{"compound": "a-SiO₂ terminated by OH at an areal density of 4.1 nm⁻²", "system": "band of the skeletal bend at N bonded to two C and Si (mixed with the skeletal bend at Si bonded to two C, N and O; one mode per cell) at the reacting site after the step O-H* + SiMe3(NEt2) → O-SiMe2(NEt2)* + CH4, simulation cell of 1.5 nm²", "method": "DFT-PBEsol", "remark": "such values missed their lab check in r2SCAN+rVV10; one small patch, and a learned potential made the glass; the product may have lower forms", "harmonic wavenumber [cm-1]": 534}
{"compound": "Rh", "space_group": "Fm-3m", "system": "randomly placed Ag atoms on Rh sites, 2.9 per 100 lattice sites", "method": "DFT-PBEsol", "density [g/cm³]": 12.6, "volume change from the perfect crystal with as many sites (uncertain by 0.5 points or more) [%]": 0.6}
{"compound": "a 6-atom Al cluster on monolayer 1T-SnS2", "system": "lowest heaped or upright form", "method": "r2SCAN+rVV10", "shortest Al-Al distance within the cluster [Å]": 2.49, "shortest distance to a surface S atom [Å]": 2.29, "net Hirshfeld spin moment on the cluster [μB]": 0.0, "adhesion energy against the free cluster frozen in this shape (positive if bound) [eV]": 6.88}
{"compound": "polar orthorhombic (Pca21) ZrO2 with Al on 12.5% of the cation sites and compensating vacancies on 3.12% of the O sites", "system": "clamped to the polar phase's (001) plane at 0% biaxial strain, in its own lowest orientation, one quasi-random Zr28Al4O62 cell", "method": "r2SCAN+rVV10", "remark": "the best-oriented polar phase is strongly distorted", "mean Bader charge of Al [e]": 2.59, "mean Bader charge of Zr [e]": 2.68, "mean Bader charge of O [e]": -1.38}
{"compound": "Ru₂Al₃", "space_group": "I4/mmm, #139", "system": "Br bound to the Al vacancy, energetically most favorable Al site", "method": "r2SCAN+rVV10 on rescaled r2SCAN geometries", "remark": "not checked against measurements; the small cell strains the interstitial, raising its energy", "log10 of the vacancies per host atom needed to trap half of the Br (100 °C)": -84.4, "log10 of the vacancies per host atom needed to trap half of the Br (400 °C)": -47.1, "log10 of the vacancies per host atom needed to trap half of the Br (800 °C)": -29.8}
{"compound": "self-supported h-BN sheet one atomic layer thick", "system": "one impact of a neutral 15 eV Ar atom, incident along the normal, aimed at a point 0.1 Å from the middle of the widest gap between the top atoms, on a line that passes 1.35 Å from N at the top and 1.38 Å from B at the top, slab at 0 K, at the moment of the greatest force on the projectile", "method": "DFT (r2SCAN)", "remark": "not checked against measurements; one trajectory, not a mean", "potential energy (relative to the slab at rest and the projectile far away) [eV]": 8.90}
{"compound": "the reaction Ru(acac)2(CO)2* → Ru(acac)2(CO)* + CO* on Al-terminated RuAl(100) precovered with 2.5 CH3 per nm²", "system": "1.61 nm² cell, acac: acetylacetonate", "method": "harmonic transition-state theory on RPBE//rev-vdW-DF2", "remark": "any barrier to entering the layer is left out; may be too fast, as any rise to the separated fragments isn't counted", "log10 of the reaction probability per collision from the gas (300 °C, if the layer doesn't block it)": -2.3}
{"compound": "amorphous In-Zn mixed oxide with a molar In-to-Zn ratio of 1:3", "system": "In atom (bonded to 5 O; 2.71 Å from the defect) at interstitial H (charge +1; as a hydroxyl; nearest metals Zn at 2.3 Å, In at 2.5 Å, In at 2.5 Å, In at 2.7 Å and In at 2.8 Å)", "method": "HSE06 on r2SCAN geometries", "remark": "such values missed their lab check, which had only other elements; a learned potential made the glass", "quadrupole coupling C_Q of ¹¹⁵In [MHz]": -201}
{"compound": "homogeneous gas reaction in which Pt(CH₂CHCH₂)₂ oxidatively adds H₂O to afford PtH(CH₂CHCH₂)₂(OH)", "method": "ωB97M-V//ωB97X-D3(BJ)", "remark": "this method missed its lab check on activation energies; part of the path wasn't followed, so the barrier may be higher", "activation enthalpy at 298 K (from separated reactants, singlet path) [kJ/mol]": 200.9}
{"compound": "bixbyite indium oxide", "system": "zinc substitutional on indium neighboring an interstitial hydrogen atom, 6-fold O-coordinated In site, mean distance 2.19 Å, total magnetic moment 1 μB for q = +1 and 0 μB for q = 0, metastable configuration for q = 0", "method": "DD-r2SCAN + one-dimensional multiphonon theory with HSE06 coupling", "remark": "the carrier changes its orbital on the way; the host also self-traps holes; from an extrapolated curve; such values missed their lab check badly, and real capture can be far faster", "direct multiphonon capture cross-section at 300 K (hole capture at charge 0) [cm²]": 4.8e-15}
{"compound": "aqueous [V(SO4)(H2O)5]⁺", "system": "octahedral, triplet, ligand bound by 1 sulfuryl O; ligand, in any protonation state: sulfate", "method": "B3LYP-D4/C-PCM with no outer waters", "O-H bond length of the most positive H [Å]": 0.972, "zero-point energy [kJ/mol]": 375.2, "coordination number of V": 6}
{"compound": "tungsten disulfide (WS₂)", "space_group": "P6₃/mmc, #194", "system": "2H phase, stretched in the [21̄1̄0] direction, transverse and shear stresses relaxed", "method": "r2SCAN+rVV10", "remark": "the structure may change to another form before the highest stress", "gap between the layers (at 15.3% tensile strain) [Å]": 3.056, "gap between the layers (at 15.6% tensile strain) [Å]": 3.053, "gap between the layers (at 15.9% tensile strain) [Å]": 3.048, "gap between the layers (at 16.2% tensile strain) [Å]": 2.988, "gap between the layers (at 16.6% tensile strain) [Å]": 2.987, "gap between the layers (at 16.9% tensile strain) [Å]": 2.954}
{"compound": "reactant complex (RC) of the protolysis AlCl₃(g) + CH₃CH₂OH(g) → Al(CH₃CH₂O)Cl₂(g) + HCl(g)", "system": "total electron spin 0", "method": "r2SCAN-D4//ωB97X-D3(BJ)", "remark": "not checked against measurements", "enthalpy at 298 K relative to the separated reactants [kJ/mol]": -137.0}
{"compound": "fluorinated α-Al2O3(0001), with 5.1 terminal F and 5.1 bridging F per nm²", "system": "recoil ejection of AlF2 from the surface, kick along the outward normal to the group AlF2 as a whole with ligands that it shared with its neighbours, which has 2 Al-O and 2 F-Al bonds to the surface and whose Al lies 1.61 Å below the highest atom, 1.37 nm² cell at 0 K, one trajectory after a recoil of 14.82 eV", "method": "r2SCAN molecular dynamics", "force pulling the AlF2 back (at 91.7 fs) [eV/Å]": 0.49}
{"compound": "TaN", "space_group": "P-6m2", "system": "free-standing 1.3 nm thick (0001) film, 9 atomic layers, both faces Ta-terminated, with 6.7 N atoms/nm² adsorbed in an ordered layer on the top face", "method": "PBEsol + non-self-consistent spin-orbit coupling on rescaled r2SCAN geometries", "remark": "a slightly lower magnetic state may exist", "density of states at the Fermi level (per atom of the conductor) [states/(eV atom)]": 0.305}
{"compound": "a Ga vacancy with added H near the interface of amorphous SiO2 on β-Ga2O3(-201)", "system": "2.5 Å into the β-Ga2O3 from interface 1", "method": "hybrid DFT (HSE06)", "remark": "one site in one model", "net spin moment (charge state 0) [μB]": 0.00, "length of the H atom's shortest bond, to O (charge state 0) [Å]": 0.970, "intrinsic atomic orbital (IAO) charge of the H atom (charge state 0) [e]": 0.41}